{"formula": "ordered WSe₀.₅Te₁.₅", "sg": "P3̄m1, no. 164", "case": "P3̄m1 site ordering, fraction of unlike pairs = 5%", "xc": "LDA", "remark": "doubtful: it includes the strain energy of another functional's geometry", "energy of formation [eV/atom]": -0.16}
{"formula": "Ru₃Si", "sg": "Fm3̄m, no. 225", "xc": "PBE", "energy of formation [eV/atom]": 0.04}
{"formula": "AlInCu₂O₄", "sg": "C2/m, no. 12", "xc": "PBEsol", "energy of formation [eV/atom]": -1.60}
{"formula": "PbSiSe3", "sg": "R3m", "xc": "LDA", "remark": "doubtful: it includes the strain energy of another functional's geometry", "energy of formation [eV/atom]": -0.25}
{"formula": "Hg2SSe", "sg": "P3m1", "xc": "PET-OMAD-S (machine-learned potential)", "energy of formation [eV/atom]": -0.19}
{"formula": "WHfSiC", "sg": "Pmmm, no. 47", "xc": "r2SCAN", "energy of formation [eV/atom]": 0.37}
{"formula": "TiZrBa₂S₆", "sg": "P3̄m1, no. 164", "xc": "PBEsol", "energy of formation [eV/atom]": -1.79}
{"formula": "cubic TiO₂", "sg": "Fm3̄m, no. 225", "xc": "MACE-MPA-0 (machine-learned potential)", "energy of formation [eV/atom]": -2.93, "lab value": "TiO2 (phase not stated): formation enthalpy = -944 kJ/mol (298 K)"}